When the reaction Ru(EtCp)2 → Ru(EtCp)* + EtCp* (Ru(EtCp)2 = bis(ethylcyclopentadienyl)ruthenium) at a full inhibitor layer of hexanethiol (bound by HexSH → C6H13S* + ½ H2; 6.1 per nm²), less one molecule per cell, on Cu(111) (clean surface) (1.48 nm² cell, gas at 10 Pa) is calculated with transition-state theory on rev-vdW-DF2//r²SCAN+rVV10 (remark: not checked against measurements; from a constrained structure, not a true saddle; the final products' energy is unknown; the inhibitors move aside, over an unknown barrier; with estimated vibrations), the log10 of the net rate per site in s⁻¹ at 150 °C, ignoring competing reactions is -70.5, the log10 of the net rate per site in s⁻¹ at 250 °C, ignoring competing reactions is -57.1 and the log10 of the net rate per site in s⁻¹ at 350 °C, ignoring competing reactions is -48.0.
We ran transition-state theory on optB88-vdW//r²SCAN+rVV10 on the reaction Mo(cht)(CO)3 → Mo(cht)(CO)2* + CO (Mo(cht)(CO)3 = tricarbonyl(cycloheptatriene)molybdenum) at a full inhibitor layer of butylphosphonic acid (bound by BuPO3H2 + OH* → PC4H10O3* + H2O; 5.4 per nm²) on amorphous Al2O3 with 7.2 OH per nm² (1.11 nm² cell, gas at 10 Pa) (remark: not checked against measurements; from a constrained structure, not a true saddle; one patch of a glass that a learned potential made; the final products' energy is unknown; the reference layer relaxed to a lower form; the slab has a lower form; with estimated vibrations) and found that its log10 of the net rate per site in s⁻¹ at 150 °C, ignoring competing reactions is -158.6, its log10 of the net rate per site in s⁻¹ at 250 °C, ignoring competing reactions is -128.7 and its log10 of the net rate per site in s⁻¹ at 350 °C, ignoring competing reactions is -108.4.
We ran transition-state theory on rev-vdW-DF2//r²SCAN+rVV10 on the reaction O-[C3H9Si]* + Hf(NMe2)4 → O-Hf(NMe2)3* + [C3H9Si]NMe2 (Hf(NMe2)4 = tetrakis(dimethylamido)hafnium) at a full inhibitor layer of methoxytrimethylsilane (bound by SiMe3(OMe) + H* → SiC3H9* + CH4O; 2.5 per nm²), less one molecule per cell, on a-HfO<sub>2</sub> slab with 6.7 surface OH per nm² (1.19 nm² cell, gas at 10 Pa) (remark: not checked against measurements; one patch of a glass that a learned potential made; with estimated vibrations) and found that its log10 of the net rate per site in s⁻¹ at 150 °C, ignoring competing reactions is -17.1, its log10 of the net rate per site in s⁻¹ at 250 °C, ignoring competing reactions is -15.3 and its log10 of the net rate per site in s⁻¹ at 350 °C, ignoring competing reactions is -14.1.
We ran transition-state theory on HSE06-D3(BJ)//r²SCAN+rVV10 on the reaction OH* + PhSH → SPh* + H2O (PhSH = benzenethiol) on a-SiO<sub>2</sub> slab with 4.1 surface OH per nm² (1.45 nm² cell, gas at 10 Pa) (remark: r2SCAN+rVV10 missed its lab check on sticking probabilities; one patch of a glass that a learned potential made; the slab has a lower form) and found that its log10 of the net rate per site in s⁻¹ at 150 °C, ignoring competing reactions is -12.2, its log10 of the net rate per site in s⁻¹ at 250 °C, ignoring competing reactions is -10.2, its log10 of the net rate per site in s⁻¹ at 350 °C, ignoring competing reactions is -9.0 and its log10 of the net rate per site in s⁻¹ at 450 °C, ignoring competing reactions is -8.0.
We ran transition-state theory on r²SCAN+rVV10 on the reaction [C4H9S]* + Mo(cht)(CO)3 → [C4H9S]Mo(cht)(CO)2* + CO (Mo(cht)(CO)3 = tricarbonyl(cycloheptatriene)molybdenum) at a full inhibitor layer of butanethiol (bound by BuSH → C4H9S* + ½ H2; 5.9 per nm²) on Mo(110) (clean surface) (1.54 nm² cell, gas at 10 Pa) (remark: not checked against measurements; a higher saddle may lie on the way; a spectator ligand has slipped on or left its metal; from a constrained structure, not a true saddle; the products lie above the transition state; the separated products may be too high; with estimated vibrations) and found that its log10 of the net rate per site in s⁻¹ at 150 °C, ignoring competing reactions is -26.3, its log10 of the net rate per site in s⁻¹ at 250 °C, ignoring competing reactions is -21.2 and its log10 of the net rate per site in s⁻¹ at 350 °C, ignoring competing reactions is -17.9.
We ran transition-state theory on rev-vdW-DF2//r²SCAN+rVV10 on the reaction AlMe2(OiPr) → AlC4H10O* + CH3* (AlMe2(OiPr) = isopropoxodimethylaluminium) at a full inhibitor layer of (dimethylamino)trimethylsilane (bound by SiMe3(NMe2) → SiC5H14N* + ½ H2; 2.0 per nm²), less one molecule per cell, on W(110) (clean surface) (1.48 nm² cell, gas at 10 Pa) (remark: not checked against measurements; from a constrained structure, not a true saddle; the product can fall back, so it assumes a further step that takes 1 s; with estimated vibrations) and found that its log10 of the net rate per site in s⁻¹ at 150 °C, ignoring competing reactions is 0.9, its log10 of the net rate per site in s⁻¹ at 250 °C, ignoring competing reactions is 0.7 and its log10 of the net rate per site in s⁻¹ at 350 °C, ignoring competing reactions is 0.6.
When the reaction Hf(NMe2)4 → C8H23HfN4* + H* (by C-H scission; Hf(NMe2)4 = tetrakis(dimethylamido)hafnium) at a full inhibitor layer of ethanethiol (bound by EtSH → C2H5S* + ½ H2; 6.3 per nm²) on Ru(0001) (clean surface) (1.57 nm² cell, gas at 10 Pa) is calculated with transition-state theory on r²SCAN+rVV10 (remark: not checked against measurements; a product has no bond to the surface, and might desorb; assumes that the H is carried off; with estimated vibrations), the log10 of the net rate per site in s⁻¹ at 150 °C, ignoring competing reactions is -30.7, the log10 of the net rate per site in s⁻¹ at 250 °C, ignoring competing reactions is -26.1 and the log10 of the net rate per site in s⁻¹ at 350 °C, ignoring competing reactions is -23.0.
We ran transition-state theory on r²SCAN+rVV10 on the reaction Mo(CO)6 → Mo(CO)5* + CO at a full inhibitor layer of trichloro(propyl)silane (bound by Si(nPr)Cl3 + H* → SiC3H7Cl2* + HCl; 2.6 per nm²) on NH<sub>2</sub>/NH-terminated amorphous Si<sub>3</sub>N<sub>4</sub> (4.3 NH<sub>2</sub>/nm², 4.3 NH/nm²) (1.16 nm² cell, gas at 10 Pa) (remark: not checked against measurements; its edge-sharing tetrahedra may be unusually reactive; one patch of a glass that a learned potential made; the slab has a lower form; with estimated vibrations) and found that its log10 of the net rate per site in s⁻¹ at 150 °C, ignoring competing reactions is -22.3, its log10 of the net rate per site in s⁻¹ at 250 °C, ignoring competing reactions is -18.1 and its log10 of the net rate per site in s⁻¹ at 350 °C, ignoring competing reactions is -15.2.
We ran transition-state theory on HSE06-D3(BJ)//r²SCAN+rVV10 on the reaction O-H* + MoO2Cl2 → O-MoO2Cl* + HCl at a full inhibitor layer of (dimethylamino)trimethylsilane (bound by SiMe3(NMe2) + H* → SiC3H9* + C2H7N; 3.0 per nm²) on hydroxylated m-ZrO<sub>2</sub>(-111) with 4.5 × 10¹⁴ bridging OH/cm² (1.33 nm² cell, gas at 10 Pa) (remark: not checked against measurements; from a constrained structure, not a true saddle; the top may be a constrained point on the way into the layer; with estimated vibrations) and found that its log10 of the net rate per site in s⁻¹ at 250 °C, ignoring competing reactions is -8.0, its log10 of the net rate per site in s⁻¹ at 400 °C, ignoring competing reactions is -6.5 and its log10 of the net rate per site in s⁻¹ at 550 °C, ignoring competing reactions is -5.5.